Calculated properties

Task: estimate the r²SCAN result for monoclinic CdZnO2 (Cm) (P1 order with 54% unlike pairs).
Answer: relative energy taking the Cm atomic ordering with 58% unlike-species pairs as zero 6.218 meV per atom

Q: What does RPBE give for rhombohedral Cs3Rb5O4 (R3m) (remark: doubtful: it includes the strain energy of another functional's geometry)?
A: The relative energy taking the Cm atomic ordering with 58% unlike-species pairs as zero is 0.352 meV per atom.